Calculated properties

Task: estimate the MACE-MPA-0 (machine-learned potential) result for IrRhAl4 (space group C2/m).
Answer: frequency of the lowest Γ-point optical mode (negative values denote imaginary frequencies) 65.95 cm⁻¹

Task: estimate the r2SCAN result for the (001) face of platinum pernitride (space group Pa-3, No. 205) (12.0 Å thick film).
Answer: average nearest-neighbor distance 1.590 Å, slab thickness d between the centres of the outermost atoms 10.55 Å and shortest interatomic distance 1.317 Å

Task: estimate the MACE-MPA-0 (machine-learned potential) result for CuAuAg7 (space group P312, No. 149).
Answer: bulk modulus 90 GPa

Q: What does r2SCAN+rVV10 give for the (10-10) surface of MgCuAs (space group P63mc) (14.2 Å film)?
A: The γ_surf is 1.34 J/m^2.

Q: What does PBEsol give for α-dicobalt silicide?
A: The density of states within about 0.4 eV of the Fermi energy is 0.993 states/eV per atom, the spin polarization around the Fermi energy is -3.98 % and the largest on-site spin moment is 0.301 μ_B.

Task: estimate the r2SCAN+rVV10+SOC result for Zr_{Ca} in Ca2IrPt3Si4 (space group C222, No. 21) (1/6 substitution).
Answer: density of states within about 0.4 eV of the Fermi energy 0.345 states/eV per atom

Task: estimate the HISS result for the (100) face of LaRhNiP2 (space group P4/nmm, No. 129) (10.2 Å thick film).
Answer: calculated bandgap energy 0.00 eV

Task: estimate the PBEsol result for the (100) face of Mg5Sb (space group Cmmm, No. 65) (8.9 Å thick film) (remark: doubtful: the k-mesh, or the interpolation on it, may be too coarse).
Answer: density of states within about 0.2 eV of the Fermi energy 0.432 states/eV per atom

Task: estimate the optB86b-vdW result for InCrBF6 (space group P1).
Answer: largest on-site spin moment 3.640 μ_B

Task: estimate the HISS result for Zr2Ti2PdAu (space group I-4m2, No. 119).
Answer: calculated bandgap energy 0.00 eV

Task: estimate the HSE06 result for neutral Vac_{Au} in Cs2AuAs (space group Cmcm, No. 63) (32-atom supercell).
Answer: calculated widest band gap in the vicinity of the Fermi level 1.030 eV, calculated HOMO-LUMO gap 0.088 eV and largest on-site spin moment 0.220 μ_B

Q: What does LDA give for the (001) surface of YP5 (space group P21/m) (5.2 Å film) (remark: doubtful: it includes the strain energy of another functional's geometry)?
A: The γ_surf is 1.11 J/m^2.

Task: estimate the optB88-vdW result for Hf2PdAg3 (space group P4mm, No. 99).
Answer: density of states within about 0.4 eV of the Fermi energy 0.431 states/eV per atom

Task: estimate the HSE06 result for neutral Va_{V} (site 4 of 4) in V8GaC4 (space group P-1, No. 2) (26-atom supercell).
Answer: density of states within about 0.4 eV of the Fermi energy 0.426 states/eV per atom

Task: estimate the HSE06 result for Si2C3 (space group Cm, No. 8).
Answer: calculated widest band gap in the vicinity of the Fermi level 1.441 eV and calculated HOMO-LUMO gap 1.441 eV

Q: What does vdW-DF3-opt1 give for the (10-10) surface of CaNi2Ga (space group P63/mmc) (7.1 Å film)?
A: The electron work function is 3.70 eV.